{"formula": "ScGe", "sg": "Cmcm", "case": "+1% biaxial strain in the (100) plane", "xc": "DFT (PBEsol)", "computed band gap [eV]": 0.00}
{"formula": "AlNaAsI", "sg": "Fmmm, #69", "case": "+1% biaxial strain in the (010) plane, other dimensions held", "xc": "HSE06@PBE", "computed band gap [eV]": 1.76}
{"formula": "Mo3Nb3Ti2", "sg": "Pmm2, #25", "xc": "r²SCAN+rVV10", "computed band gap [eV]": 0.00}
{"formula": "SnHfO4", "sg": "P4/mmm, #123", "case": "at 8 GPa", "xc": "DFT (PBEsol)", "computed band gap [eV]": 0.95}
{"formula": "RuCs2Cl6", "sg": "Fm-3m, #225", "xc": "BLYP", "computed band gap [eV]": 0.00}
{"formula": "Al6Ni3Rh2Ru", "sg": "Pmm2, #25", "xc": "revPBE", "computed band gap [eV]": 0.00}
{"formula": "BiScO3", "sg": "Pnma", "xc": "DFT (PBEsol)", "computed band gap [eV]": 2.81}
{"formula": "wurtzite BeTe", "sg": "P63mc", "case": "-3.6% biaxial strain in the (0001) plane, other dimensions held", "xc": "GW (G0W0 from LDA)", "computed band gap [eV]": 2.67, "measured": "unstrained BeTe (zinc blende, F-43m): band gap 2.8 eV (300 K, indirect, optical reflection)"}
{"formula": "LuAlMgO4", "sg": "I4mm, #107", "xc": "mBJ", "computed band gap [eV]": 3.21}
{"formula": "AlFeNAs", "sg": "P3m1, #156", "xc": "HSE06 hybrid DFT", "remark": "not the ground state", "computed band gap [eV]": 0.00}
{"formula": "half-Heusler SnPtTi", "case": "-1.5% biaxial strain in the (001) plane", "xc": "AM05", "computed band gap [eV]": 0.77}
{"formula": "SnGeSi2O8", "sg": "Cmm2, #35", "case": "-3% biaxial strain in the (001) plane", "xc": "GW (G0W0 from PBE)", "computed band gap [eV]": 5.24}
{"formula": "ZrPbO3", "sg": "Amm2, #38", "case": "+1.6% biaxial strain in the (010) plane, other dimensions held", "xc": "DFT (PBE)", "computed band gap [eV]": 2.69}
{"formula": "BVC2", "sg": "P63mc, #186", "xc": "HSEsol", "remark": "doubtful: the step to a band edge, which was taken from another method's bands, may not hold here", "computed band gap [eV]": 0.00}
{"formula": "HfSrO3", "sg": "Pm-3m, #221", "case": "on the lattice of SrMoO3", "xc": "DFT (PBE)", "computed band gap [eV]": 3.94, "measured": "unstrained HfSrO3 (cubic perovskite, Pm-3m): band gap 6.1 eV"}
{"formula": "NbInO4", "sg": "P-4m2, #115", "xc": "GW (G0W0 from PBE)", "computed band gap [eV]": 3.04}